Calculated properties

PBE gives NiCoSi4 (#166) (at 16 GPa) a calculated band gap of 0.00 eV.
PBE predicts that lanthanum monogermanide (LaGe) (#63) has a volume of 30.0 Å³/atom.
PBEsol predicts that SnZnTe2 (#166) (at 2 GPa) has a density of states within about 0.2 eV of the Fermi level of 0.323 states/eV per atom and a mean Fermi velocity of 8.403 10⁵ m/s.
PBEsol gives Hf2ZrTiO8 (#6) (+3% biaxial strain in the (001) plane, other dimensions held) a mean in-plane stress, positive in tension of 8.835 GPa.
r2SCAN+D3(BJ) gives As2AlB3N6 (#156) (at 8 GPa) a density of states within about 0.4 eV of the Fermi level of 0.170 states/eV per atom.
PBE+U predicts that CdMnTe2 (#8) (-1.5% uniaxial strain along [100]) has a largest spin moment on one atom of 4.512 μB.
PBE gives MnFe10Cu4Ge5 (#166) a net magnetic moment of 0.98 μB/atom.
PBE0 gives SrSc2ZrO6 (#155) a calculated band gap of 5.39 eV.
r2SCAN+rVV10 predicts that rhombohedral diantimony triselenide (#166) has a calculated smallest direct gap of 0.146 eV. When Sb2Se3 (Pnma) is measured, the smallest direct gap is 1.22 eV.
HSE06@PBE gives PbHgS2 (#160) a calculated band gap of 1.29 eV.
PBEsol predicts that SbGaPAs (Pmm2) has a lowest optical phonon at the zone centre (negative if imaginary) of 35.88 cm⁻¹.
PBE+U gives VIr2NbO8 (#6) (remark: doubtful: the average over energy may be far from the value at the Fermi level itself, and can even change the other way) a density of states within about 0.4 eV of the Fermi level of 0.329 states/eV per atom.
MACE-MPA-0 (machine-learned potential) gives Mg5S3Se2 (R3m) a formation energy of -1.35 eV/atom.
PBE+D3(BJ) gives Ba3NAs (Pm-3m) a volume of 32.4 Å³/atom.
TPSS predicts that Zn4SeTe3 (R3m) (remark: doubtful: it includes the strain energy of another functional's geometry) has a formation energy of -0.45 eV/atom.
r2SCAN predicts that Ti2CN (#25) (+2.4% biaxial strain in the (100) plane, other dimensions held) has a density of states within about 0.2 eV of the Fermi level of 0.651 states/eV per atom, a mean Fermi velocity of 2.367 10⁵ m/s, an energy relative to the unstrained cell of 20.21 meV/atom and a mean in-plane stress, positive in tension of 12.63 GPa.